First-principles data

* am-Ga$_{2}$O$_{3}$, O atom (bonded to 3 Ga; 2.88 Å from the defect) at an O vacancy holding one H (charge +1; as H on metal; the missing O was bonded to 3 Ga; nearest metals Ga at 2.0 Å, Ga at 2.0 Å, Ga at 2.2 Å, Ga at 3.1 Å and Ga at 3.3 Å): HSE06 on r2SCAN geometries (remark: such values missed their lab check; a learned potential made the glass) oxygen-17 quadrupolar coupling C_Q 4.92 MHz
* amorphous indium-gallium oxide (2:1 In:Ga), O atom (bonded to 2 In and 2 Ga; 3.44 Å from the defect) at an O vacancy holding one H (charge -1; as H on metal; the missing O was bonded to 3 In and 1 Ga; nearest metals In at 1.9 Å, Ga at 2.1 Å, In at 2.1 Å, In at 2.6 Å and In at 3.3 Å): LAK on r2SCAN geometries (remark: such values missed their lab check; a learned potential made the glass; the structure isn't a minimum in HSE06; it may ionize in a larger cell; metals trap two of the electrons, and in HSE06 such forms are almost never as stable as charge +1) oxygen-17 quadrupolar coupling C_Q 4.80 MHz
* amorphous InGaZnO_x (In/Ga/Zn molar ratio 1/4/1), O atom (bonded to 2 Ga and 1 Zn; 3.52 Å from the defect) at an O vacancy (charge 0; the missing O was bonded to 3 Ga and 1 Zn; nearest metals Ga at 1.4 Å, Ga at 1.8 Å, Ga at 2.4 Å, Zn at 2.5 Å and Ga at 3.7 Å): DFT (r2SCAN) (remark: such values missed their lab check; a learned potential made the glass) oxygen-17 quadrupolar coupling C_Q -4.99 MHz, asymmetry parameter of the nuclear quadrupole interaction 0.73
* amorphous indium-gallium oxide (3:1 In:Ga), O atom (bonded to 2 In and 1 Ga; to 1 In and 2 Ga without the defect; 2.62 Å from the defect) at interstitial H (charge -1; as a hydroxyl; nearest metals In at 2.6 Å, In at 2.6 Å, In at 2.7 Å, In at 2.7 Å and In at 3.1 Å): LAK on r2SCAN geometries (remark: such values missed their lab check; a learned potential made the glass; metals trap two of the electrons, and in HSE06 such forms are almost never as stable as charge +1; includes a lasting rearrangement of the glass) oxygen-17 quadrupolar coupling C_Q 4.56 MHz
* amorphous gallium-zinc oxide (1:5 Ga:Zn), O atom (bonded to 1 Ga and 2 Zn at 1.84 to 1.94 Å), defect-free, quenched sample 3: LAK on r2SCAN geometries (remark: such values missed their lab check; a learned potential made the glass; the sign means little, as η is near 1) oxygen-17 quadrupolar coupling C_Q -4.10 MHz
* amorphous In-Zn oxide (In:Zn = 2:1), O atom (bonded to 2 In and 1 Zn at 1.93 to 2.14 Å), defect-free, quenched sample 3: r2SCAN with semicore states (remark: such values missed their lab check; a learned potential made the glass) oxygen-17 quadrupolar coupling C_Q 4.94 MHz
* amorphous InGaZnO_x (In/Ga/Zn molar ratio 10/1/1), O atom (bonded to 3 In and 1 Zn; 2.47 Å from the defect) at an O vacancy with one H 3.6 Å away (charge -1; as H on metal; the missing O was bonded to 3 In and 1 Zn; the metals nearest to the vacant site are In at 1.7 Å, In at 2.0 Å, In at 2.3 Å, In at 3.5 Å and In at 3.9 Å): DFT (r2SCAN) (remark: such values missed their lab check; a learned potential made the glass; it may ionize in a larger cell; metals trap two of the electrons, and in HSE06 such forms are almost never as stable as charge +1) oxygen-17 quadrupolar coupling C_Q 3.02 MHz, asymmetry parameter of the nuclear quadrupole interaction 0.58
* amorphous gallium-zinc oxide (2:1 Ga:Zn), O atom (bonded to 3 Ga at 1.83 to 1.96 Å), defect-free, quenched sample 7: LAK on r2SCAN geometries (remark: such values missed their lab check; a learned potential made the glass) oxygen-17 quadrupolar coupling C_Q 3.65 MHz
* amorphous InGaZnO_x (In/Ga/Zn molar ratio 2/1/3), O atom (bonded to 2 In, 1 Ga and 1 Zn; 3.47 Å from the defect) at interstitial H (charge -1; as H on metal; nearest metals Zn at 1.6 Å, Zn at 1.7 Å, Zn at 2.8 Å, Zn at 2.8 Å and Ga at 3.0 Å): HSE06 on r2SCAN geometries (remark: such values missed their lab check; a learned potential made the glass; usually not the lowest form at this charge; the sign means little, as η is near 1) oxygen-17 quadrupolar coupling C_Q -1.36 MHz
* amorphous indium-zinc oxide (1:1 In:Zn), O atom (bonded to 2 In and 2 Zn; 3.41 Å from the defect) at an O vacancy holding one H (charge +1; as H on metal; the missing O was bonded to 1 In and 2 Zn; nearest metals Zn at 1.7 Å, Zn at 1.9 Å, In at 2.2 Å, Zn at 3.3 Å and Zn at 3.5 Å): DFT (r2SCAN) (remark: such values missed their lab check; a learned potential made the glass) oxygen-17 quadrupolar coupling C_Q 2.34 MHz, asymmetry parameter of the nuclear quadrupole interaction 0.25
* amorphous gallium-zinc oxide (5:1 Ga:Zn), O atom (bonded to 2 Ga and 1 Zn; 3.24 Å from the defect) at an O vacancy with one H 2.8 Å away (charge -1; as H on metal; the missing O was bonded to 3 Ga; the metals nearest to the vacant site are Ga at 1.5 Å, Ga at 1.6 Å, Ga at 2.3 Å, Ga at 2.9 Å and Ga at 3.1 Å): DFT (r2SCAN) (remark: such values missed their lab check; a learned potential made the glass; metals trap two of the electrons) oxygen-17 quadrupolar coupling C_Q 4.59 MHz, asymmetry parameter of the nuclear quadrupole interaction 0.63
* amorphous InGaZnO_x (In/Ga/Zn molar ratio 1/3/6), O atom (bonded to 2 Ga and 1 Zn at 1.84 to 1.99 Å), defect-free, quenched sample 7: LAK on r2SCAN geometries (remark: such values missed their lab check; a learned potential made the glass) oxygen-17 quadrupolar coupling C_Q 4.82 MHz
* amorphous InGaZnO_x (In/Ga/Zn molar ratio 3/1/1), O atom (bonded to 2 In and 1 Ga; 3.16 Å from the defect) at an O vacancy holding one H (charge +1; as H on metal; the missing O was bonded to 2 In and 2 Zn; nearest metals Zn at 1.9 Å, Zn at 1.9 Å, In at 2.1 Å, In at 2.5 Å and Zn at 3.7 Å): HSE06 on r2SCAN geometries (remark: such values missed their lab check; a learned potential made the glass) oxygen-17 quadrupolar coupling C_Q 3.92 MHz
* amorphous gallium-zinc oxide (1:2 Ga:Zn), O atom (bonded to 1 Ga and 3 Zn; 3.41 Å from the defect) at interstitial H (charge +1; as a hydroxyl; nearest metals Zn at 2.3 Å, Zn at 2.4 Å, Ga at 2.5 Å, Zn at 2.8 Å and Zn at 3.0 Å): LAK on r2SCAN geometries (remark: such values missed their lab check; a learned potential made the glass) oxygen-17 quadrupolar coupling C_Q -3.57 MHz
* amorphous InGaZnO_x (In/Ga/Zn molar ratio 5/1/6), O atom (bonded to 3 In and 2 Zn; 2.65 Å from the defect) at an O vacancy (charge +2; the missing O was bonded to 1 In, 1 Ga and 2 Zn; nearest metals Zn at 1.9 Å, Zn at 2.2 Å, Ga at 2.4 Å, In at 2.6 Å and Zn at 3.1 Å): LAK on r2SCAN geometries (remark: such values missed their lab check; a learned potential made the glass) oxygen-17 quadrupolar coupling C_Q 3.27 MHz
* amorphous gallium-zinc oxide (1:1 Ga:Zn), O atom (of a hydroxyl; neighbours Zn at 2.04 Å (which has 4 O), Zn at 2.08 Å (4 O), Zn at 2.15 Å (4 O); H at 0.983 Å; 0.98 Å from the defect) at interstitial H (charge +1; as a hydroxyl; nearest metals Zn at 2.4 Å, Zn at 2.5 Å, Zn at 2.5 Å, Ga at 3.0 Å and Zn at 3.0 Å): DFT (r2SCAN) (remark: such values missed their lab check; a learned potential made the glass) oxygen-17 quadrupolar coupling C_Q -4.75 MHz, asymmetry parameter of the nuclear quadrupole interaction 0.53